Os1 Ru1 Zr8 [P-1, no. 2]; LDA (remark: doubtful: it includes the strain energy of another functional's geometry); mixing energy relative to Zr4Ru and Zr4Os in the I4/m structure -0.885 meV per atom